{"formula": "Rh thermal ALD process CpRh(CO)2/(CH3)2NNH2 on Rh(111)", "case": "doses: 10 Pa for 2 s then 100 Pa for 10 s, with 5 s purges", "xc": "a mean-field microkinetic model on RPBE//rev-vdW-DF2 (worse than guessing on published processes)", "remark": "this model missed its lab check; the model has no sink for the precursor's carbon, so any that stays limits growth; no growth of Rh, with solid C favoured; that may be false, as this functional puts deposition too far uphill; not yet steady", "net Rh growth per cycle (300 °C) [atoms/nm²]": 0.0057}
{"formula": "thermal ALD of RhSi on Si-terminated MnP-type RhSi(011) (axes b < a < c) from Rh(CH2CHCH2)(CO)2, then Si2H6", "case": "doses: 10 Pa for 2 s then 100 Pa for 10 s, with 5 s purges", "xc": "a mean-field microkinetic model on rev-vdW-DF2 (worse than guessing on published processes)", "remark": "this model missed its lab check; growth from the precursor alone may be false; the model has no sink for the precursor's carbon, so any that stays limits growth; unlimited, CVD-like growth from an endless supply of gas, with solid C favoured", "net Rh growth per cycle (400 °C) [atoms/nm²]": 42, "net Si growth per cycle (400 °C) [atoms/nm²]": 56}